DFT results

ωB97M-V/C-PCM//B3LYP-D4 gives neutral aqueous hydrolysis of In(OH)2(H2O)–SbH2 (a cluster mimicking InSb) at the In–Sb bond (hydrolysis in pure water, 3 additional explicit water molecules) (remark: this method missed its lab check; the metal has fewer neighbors than in many solids, so may react far more easily than its film; the metal may hold too few waters; ωB97M-V's barriers on metals are below measured ones) a Gibbs energy barrier at 25 °C (largest rise from the reactants or any minimum reached first) of 149.4 kJ/mol and a log10 of the Eyring rate per bond in s⁻¹ (25 °C, in pure water) of -13.4.
r2SCAN-D4/SMD//B3LYP-D4 predicts that the aqueous Sn(OH)3-OSn(OH)3 + F⁻ reaction (Sn–O cleavage, SnO2 cluster model) (1 M etchant, 3 extra explicit solvent waters, competing path to the lowest found, bond from metal to incoming group forms first) (remark: this method missed its lab check; the metal has fewer neighbors than in many solids, so may react far more easily than its film; the metal may hold too few waters; ωB97M-V's barriers on metals are below measured ones; forms with a further bridge, which can be much lower, were left out) has a Gibbs energy barrier at 25 °C (largest rise from the reactants or any minimum reached first) of 48.0 kJ/mol.
ωB97M-V/SMD//B3LYP-D4 predicts that the aqueous cleavage of the Sn-O bond of Sn(OH)3-OSi(OH)3 (a cluster model of a silicate of Sn) by water (3 further explicit waters, in pure water, hydrolysis) (remark: this method missed its lab check; rough, as its top isn't a saddle; the metal has fewer neighbors than in many solids, so may react far more easily than its film; the metal may hold too few waters; ωB97M-V's barriers on metals are below measured ones; forms with a further bridge, which can be much lower, were left out) has a Gibbs energy barrier at 25 °C (largest rise from the reactants or any minimum reached first) of 45.8 kJ/mol and a log10 of the Eyring rate per bond in s⁻¹ (25 °C, in pure water) of 4.8.
ωB97M-V/C-PCM//B3LYP-D4 predicts that the aqueous cleavage of the Si-N bond of Si(NHSiH3)2(NH2)-NHSiH3 (a cluster model of silicon nitride) by OH⁻ (3 further explicit waters, etchant at 1 mol/L, associative path) (remark: this method missed its lab check; ωB97M-V's Si-N barriers are far below those from measured etch rates) has a Gibbs energy barrier at 25 °C (largest rise from the reactants or any minimum reached first) of 59.0 kJ/mol and a log10 of the Eyring rate per bond in s⁻¹ (25 °C, 1 mol/L of etchant) of 2.5.
LC-ωPBE-D3(BJ)/SMD//B3LYP-D4 gives the aqueous cleavage of the Si-O bond of Si(OH)2-O in the ring Si(OH)2O(Si(OH)2O)2 (a cluster model of strained SiO2) by H3PO4 (3 additional explicit water molecules, 1 M etchant, associative pathway, not the lowest path found) (remark: this method missed its lab check) a Gibbs energy barrier at 25 °C (largest rise from the reactants or any minimum reached first) of 74.3 kJ/mol.
ωB97M-V/SMD//B3LYP-D4 predicts that Si-F hydrolysis (aq., HF-assisted, Si(SiH3)3-F cluster for post-halogen-etch Si) (explicit solvation by 3 further H2O, 1 mol dm⁻³ etchant, by an associative mechanism) (remark: this method missed its lab check) has a Gibbs energy barrier at 25 °C (largest rise from the reactants or any minimum reached first) of 68.3 kJ/mol, a log10 of the Eyring rate per bond in s⁻¹ (25 °C, 1 mol/L of etchant) of 0.8 and a log10 of the second-order Eyring rate constant per bond in L mol⁻¹ s⁻¹ (25 °C, dilute limit) of 0.8.
ωB97M-V/SMD//B3LYP-D4 predicts that the reaction of F⁻ with the Si(SiH3)3–Br cluster model of halogen-etched Si that breaks the Si–Br bond in water (explicit solvation by 3 further H2O, 1 mol dm⁻³ etchant, by an associative mechanism) (remark: this method missed its lab check; rough, as its top isn't a saddle) has a Gibbs energy barrier at 25 °C (largest rise from the reactants or any minimum reached first) of 49.4 kJ/mol and a log10 of the Eyring rate per bond in s⁻¹ (25 °C, 1 mol/L of etchant) of 4.1.
r2SCAN-D4/SMD//B3LYP-D4 predicts that the aqueous cleavage of the Si-O bond of Si(OH)2-O in the ring Si(OH)2O(SiH2O) (a cluster model of strained SiO2) by F⁻ (explicit solvation by 3 further H2O, 1 mol dm⁻³ etchant, by an associative mechanism) (remark: this method missed its lab check) has a Gibbs energy barrier at 25 °C (largest rise from the reactants or any minimum reached first) of 16.7 kJ/mol and a log10 of the Eyring rate per bond in s⁻¹ (25 °C, 1 mol/L of etchant) of 9.9.
PBE0-D3(BJ)/SMD//B3LYP-D4 gives aqueous Si-N bond scission in SiF3-NH2 (a cluster representing silicon nitride) by HF in the presence of H3O⁺ (associative mechanism, 3 additional explicit waters, preformed etchant complex at 1 mol/L) (remark: this method missed its lab check; ωB97M-V's Si-N barriers are far below those from measured etch rates) a Gibbs energy barrier at 25 °C (largest rise from the reactants or any minimum reached first) of 75.6 kJ/mol and a log10 of the Eyring rate per bond in s⁻¹ (25 °C, 1 mol/L of preassociated etchant) of -0.5.
LC-ωPBE-D3(BJ)/SMD//B3LYP-D4 predicts that the H3PO4-induced splitting of the Si–N bond in a water-solvated silicon nitride cluster (Si(NHSiH3)(NH2)2-NH2) (explicit solvation by 3 further H2O, 1 mol dm⁻³ etchant, by an associative mechanism) (remark: this method missed its lab check; ωB97M-V's Si-N barriers are far below those from measured etch rates) has a Gibbs energy barrier at 25 °C (largest rise from the reactants or any minimum reached first) of 42.8 kJ/mol and a log10 of the Eyring rate per bond in s⁻¹ (25 °C, 1 mol/L of etchant) of 5.3.
ωB97M-V/SMD//B3LYP-D4 predicts that the aqueous oxidation of the Ge-Ge bond of Ge(GeH3)3-GeH3 (a cluster model of germanium) by H2O2 (3 further explicit waters, etchant at 1 mol/L, one-step oxidation) (remark: this method missed its lab check; B3LYP-D4 and ωB97M-V disagree, so the saddle may be misplaced; probably too high, as this functional overestimates saddles with a long O-O bond; ωB97M-V's barriers for Ge and SiGe are far above those from measured etch rates) has a Gibbs energy barrier at 25 °C (largest rise from the reactants or any minimum reached first) of 180.3 kJ/mol, a log10 of the Eyring rate per bond in s⁻¹ (25 °C, 1 mol/L of etchant) of -18.8 and a log10 of the second-order Eyring rate constant per bond in L mol⁻¹ s⁻¹ (25 °C, dilute limit) of -18.8.
ωB97M-V/C-PCM//B3LYP-D4 gives the reaction of water with SiH(SiH3)2-Br (a cluster model for silicon previously etched with a halogen) that breaks the Si-Br bond in aqueous solution (alternative direct route with no adduct rather than the lowest route found, in neat water with 3 additional explicit waters) (remark: this method missed its lab check; rough, as a constrained structure stands in for a saddle) a Gibbs energy barrier at 25 °C (largest rise from the reactants or any minimum reached first) of 32.4 kJ/mol.
ωB97M-V/C-PCM//B3LYP-D4 gives neutral aqueous hydrolysis of Ga(OH)2(H2O)–PH2 (a cluster mimicking GaP) at the Ga–P bond (hydrolysis in pure water, 3 additional explicit water molecules) (remark: this method missed its lab check; the metal has fewer neighbors than in many solids, so may react far more easily than its film; the metal may hold too few waters; ωB97M-V's barriers on metals are below measured ones) a Gibbs energy barrier at 25 °C (largest rise from the reactants or any minimum reached first) of 74.9 kJ/mol and a log10 of the Eyring rate per bond in s⁻¹ (25 °C, in pure water) of -0.3.
PBE0-D3(BJ)/SMD//B3LYP-D4 gives neutral aqueous hydrolysis of B(OH)2–NHSiH3 (a cluster mimicking SiBN) at the B–N bond (associative mechanism, in pure water, 3 extra water molecules treated explicitly) (remark: this method missed its lab check) a Gibbs energy barrier at 25 °C (largest rise from the reactants or any minimum reached first) of 72.0 kJ/mol and a log10 of the Eyring rate per bond in s⁻¹ (25 °C, in pure water) of 0.2.
ωB97M-V/SMD//B3LYP-D4 predicts that ethylenediamine-mediated aqueous Si–N bond hydrolysis in the Si(NHSiH3)2(OH)-NHSiH3 cluster model of SiN_x (explicit solvation by 3 further H2O, 1 mol dm⁻³ etchant, by an associative mechanism) (remark: this method missed its lab check; ωB97M-V's Si-N barriers are far below those from measured etch rates) has a Gibbs energy barrier at 25 °C (largest rise from the reactants or any minimum reached first) of 63.4 kJ/mol, a log10 of the Eyring rate per bond in s⁻¹ (25 °C, 1 mol/L of etchant) of 1.7 and a log10 of the second-order Eyring rate constant per bond in L mol⁻¹ s⁻¹ (25 °C, dilute limit) of 1.7.
LC-ωPBE-D3(BJ)/SMD//B3LYP-D4 predicts that the aqueous cleavage of the B-F bond of [B(OH)2F-F]⁻ by water (3 further explicit waters, in pure water, dissociative path) (remark: this method missed its lab check) has a Gibbs energy barrier at 25 °C (largest rise from the reactants or any minimum reached first) of 63.9 kJ/mol and a log10 of the Eyring rate per bond in s⁻¹ (25 °C, in pure water) of 1.6.
LC-ωPBE-D3(BJ)/SMD//B3LYP-D4 predicts that the aqueous cleavage of the Si-O bond of C6H18O3Si3 (SMILES C[Si]1(C)O[Si](C)(C)[O:2][Si:1](C)(C)O1, between its mapped atoms) by water (neat H₂O, direct path not via an adduct, 3 added explicit H₂O) (remark: this method missed its lab check) has a Gibbs energy barrier at 25 °C (largest rise from the reactants or any minimum reached first) of 140.8 kJ/mol and a log10 of the Eyring rate per bond in s⁻¹ (25 °C, in pure water) of -11.9.
PBE0-D3(BJ)/SMD//B3LYP-D4 gives the Si-N cleavage reaction in silicon nitride wet etching by aqueous OH⁻ (model cluster Si(NHSiH3)2(OH)-NHSiH3) (explicit solvation by 3 further H2O, 1 mol dm⁻³ etchant, by an associative mechanism) (remark: this method missed its lab check; ωB97M-V's Si-N barriers are far below those from measured etch rates) a Gibbs energy barrier at 25 °C (largest rise from the reactants or any minimum reached first) of 65.4 kJ/mol and a log10 of the Eyring rate per bond in s⁻¹ (25 °C, 1 mol/L of etchant) of 1.3.
PBE0-D3(BJ)/SMD//B3LYP-D4 gives scission of the Si–N bond in a corner SiF-NH moiety of the Si4(NH)6 cage, a molecular model of silicon nitride with H substituents at the remaining corners, by HF in an aqueous medium (3 additional explicit water molecules, 1 M etchant, associative pathway, not the lowest path found) (remark: this method missed its lab check; ωB97M-V's Si-N barriers are far below those from measured etch rates) a Gibbs energy barrier at 25 °C (largest rise from the reactants or any minimum reached first) of 44.5 kJ/mol.
PBE0-D3(BJ)/SMD//B3LYP-D4 predicts that the aqueous cleavage of the Al-O bond of Al(OH)2(H2O)-OSi(OH)3 (a cluster model of a silicate of Al) by water (hydrolysis in pure water, 3 additional explicit water molecules) (remark: this method missed its lab check; the metal has fewer neighbors than in many solids, so may react far more easily than its film; the metal may hold too few waters; ωB97M-V's barriers on metals are below measured ones; forms with a further bridge, which can be much lower, were left out) has a Gibbs energy barrier at 25 °C (largest rise from the reactants or any minimum reached first) of 44.1 kJ/mol and a log10 of the Eyring rate per bond in s⁻¹ (25 °C, in pure water) of 5.1.
PBE0-D3(BJ)/SMD//B3LYP-D4 gives the F⁻-assisted reaction GeH2(SiH3)-SiH3 + H2O (aq, Ge-Si cleavage, SiGe cluster model) (extra explicit H2O: 3, etchant: 1 mol/L, pathway: direct, no adduct) (remark: this method missed its lab check; rough, as its top isn't a saddle; ωB97M-V's barriers for Ge and SiGe are far above those from measured etch rates) a Gibbs energy barrier at 25 °C (largest rise from the reactants or any minimum reached first) of 173.8 kJ/mol and a log10 of the Eyring rate per bond in s⁻¹ (25 °C, 1 mol/L of etchant) of -17.7.
PBE0-D3(BJ)/SMD//B3LYP-D4 predicts that the aqueous cleavage of the Ga-O bond of Ga(OH)2(H2O)-OSi(OH)3 (a cluster model of a silicate of Ga) by water (hydrolysis in pure water, 3 additional explicit water molecules) (remark: this method missed its lab check; rough, as its top isn't a saddle; the metal has fewer neighbors than in many solids, so may react far more easily than its film; the metal may hold too few waters; ωB97M-V's barriers on metals are below measured ones; forms with a further bridge, which can be much lower, were left out) has a Gibbs energy barrier at 25 °C (largest rise from the reactants or any minimum reached first) of 33.3 kJ/mol and a log10 of the Eyring rate per bond in s⁻¹ (25 °C, in pure water) of 7.0.
ωB97M-V/C-PCM//B3LYP-D4 gives the aqueous cleavage of the Ge-Ge bond of Ge(GeH3)(OH)2-GeH3 (a cluster model of germanium) by HCl (3 further explicit waters, etchant at 1 mol/L, its parts already together, an alternative to the lowest path found, direct path with no adduct) (remark: this method missed its lab check; ωB97M-V's barriers for Ge and SiGe are far above those from measured etch rates) a Gibbs energy barrier at 25 °C (largest rise from the reactants or any minimum reached first) of 140.7 kJ/mol.
r2SCAN-D4/SMD//B3LYP-D4 gives the aqueous cleavage of the Si-O bond of Si(OH)3-OCH3 (a cluster model of deposited SiO2) by acid hydrolysis with H3O⁺ (explicit solvation by 3 further H2O, 1 mol dm⁻³ etchant, by an associative mechanism) (remark: this method missed its lab check; probably too high, as the hydronium must stay beside the bond) a Gibbs energy barrier at 25 °C (largest rise from the reactants or any minimum reached first) of 60.6 kJ/mol and a log10 of the Eyring rate per bond in s⁻¹ (25 °C, 1 mol/L of etchant) of 2.2.